Q: What does transition-state theory on RPBE//r2SCAN+rVV10 give for the reaction O-Zr(C5H5)(NMe2)2* + O3 → O-Zr(NMe2)2(C5H5O3)* (oxidant's insertion; following O-H* + ZrCp(NMe2)3 → O-Zr(C5H5)(NMe2)2* + HNMe2; the grafted Zr is bonded to one O of the surface) on OH-terminated α-cristobalite SiO2(101), 4.9 single SiOH/nm² (A = 1.63 nm² per surface cell) (remark: not checked against measurements; one determinant describes ozone poorly)?
A: The log10 of the rate of crossing the barrier in s⁻¹ (from the gas at 1 Torr, per free site, 100 °C) is -5.3, the log10 of the rate of crossing the barrier in s⁻¹ (from the gas at 1 Torr, per free site, 200 °C) is -4.0, the log10 of the rate of crossing the barrier in s⁻¹ (from the gas at 1 Torr, per free site, 300 °C) is -3.1 and the log10 of the rate of crossing the barrier in s⁻¹ (from the gas at 1 Torr, per free site, 400 °C) is -2.4.

Q: What does HSE06 on r2SCAN+rVV10 geometries give for a slab model of the monoclinic HfO2 (001) surface (P21/c, free-standing, 6 cation layers) (1 substitutional (NH)_O per 26 Å² of each surface) (remark: not checked against measurements; sensitive to the arrangement of H; the k-mesh can miss a band edge)?
A: The ionisation energy (mean of both faces) is 6.14 eV, the electron affinity (mean of both faces) is 1.91 eV and the computed band gap (counting any surface states) is 4.23 eV.

Q: What does optB88-vdW//rev-vdW-DF2 give for the reaction MoCl4* + Zn* → MoCl3* + ZnCl* on Mo(110) precovered with 14.3 Zn per nm² (1.12 nm² cell) (remark: the same calculation in rev-vdW-DF2 missed its lab check on clean surfaces' barriers)?
A: The activation barrier from the separately adsorbed reactants is 0.53 eV.

Task: estimate the HSE06 + Boltzmann transport with a constant mean free path result for AuHf2 (I4/mmm, no. 139) (r²SCAN geometry) (remark: not checked against measurements).
Answer: transverse orbital magnetoresistance Δρ/ρ (averaged over three axes, with field times mean free path at 100 T nm) 0.70 %, transverse orbital magnetoresistance Δρ/ρ (averaged over three axes, with field times mean free path at 1000 T nm) 26 %, longitudinal orbital magnetoresistance Δρ/ρ (averaged over three axes, with field times mean free path at 100 T nm) 0.50 % and longitudinal orbital magnetoresistance Δρ/ρ (averaged over three axes, with field times mean free path at 1000 T nm) 14 %